Simulation summary

Compound, Symmetry, System, Theory, Remark, Result
La5AgSe8, I-4, n-type carriers, r²SCAN+SOC, -, maximum power factor divided by relaxation time at 300 K 3.5 ×10¹⁰ W/(m K² s); maximum power factor divided by relaxation time at 600 K 11 ×10¹⁰ W/(m K² s); maximum power factor divided by relaxation time at 900 K 19 ×10¹⁰ W/(m K² s)
Ca3(BO3)As, P63/mmc, electrons, HSE06+SOC, -, (S²σ/τ)_max at T = 300 K subject to abs(S) ≥ 100 μV/K 2.4 ×10¹⁰ W/(m K² s); (S²σ/τ)_max at T = 600 K subject to abs(S) ≥ 100 μV/K 37 ×10¹⁰ W/(m K² s)
MgZnSeS, P3m1, holes, HSE06+SOC, -, maximum power factor divided by relaxation time at 300 K 5.1 ×10¹⁰ W/(m K² s); maximum power factor divided by relaxation time at 600 K 17 ×10¹⁰ W/(m K² s); maximum power factor divided by relaxation time at 900 K 32 ×10¹⁰ W/(m K² s)
kieserite-type MgSeO4·H2O, C2/c, free holes, HSE06+SOC, -, maximum power factor divided by relaxation time at 300 K 6.8 ×10¹⁰ W/(m K² s); maximum power factor divided by relaxation time at 600 K 14 ×10¹⁰ W/(m K² s); maximum power factor divided by relaxation time at 900 K 17 ×10¹⁰ W/(m K² s)
rock-salt lead(II) telluride, -, n-type carriers, r²SCAN+SOC, "The undoped crystal's own electrons and holes change the coefficient by 10 μV/K or more up to 10¹⁸ per cm³ at 300 K, up to 10¹⁹ at 600 K and up to 10¹⁹ at 900 K, and the second set's often at heavier doping and lower temperature too. Those values hang on the gap, and on giving electrons and holes the same relaxation time. r2SCAN usually makes a gap too narrow. HSE06 gives these bands a gap of 0.20 eV", maximum power factor divided by relaxation time at 300 K 6.2 ×10¹⁰ W/(m K² s); maximum power factor divided by relaxation time at 600 K 27 ×10¹⁰ W/(m K² s); maximum power factor divided by relaxation time at 900 K 61 ×10¹⁰ W/(m K² s)
Ag2CdSiTe3Se, Cm, free holes, HSE06+SOC, -, (S²σ/τ)_max at T = 300 K subject to abs(S) ≥ 100 μV/K 7.7 ×10¹⁰ W/(m K² s)
bismuth(III) carbonate, I2_13, n-type carriers, r²SCAN+SOC, -, maximum power factor divided by relaxation time at 300 K 9.6 ×10¹⁰ W/(m K² s); maximum power factor divided by relaxation time at 600 K 14 ×10¹⁰ W/(m K² s); maximum power factor divided by relaxation time at 900 K 17 ×10¹⁰ W/(m K² s)
AgHgSBr, Pmma, holes, HSE06+SOC, -, maximum power factor divided by relaxation time at 300 K 22 ×10¹⁰ W/(m K² s); maximum power factor divided by relaxation time at 600 K 31 ×10¹⁰ W/(m K² s); maximum power factor divided by relaxation time at 900 K 33 ×10¹⁰ W/(m K² s)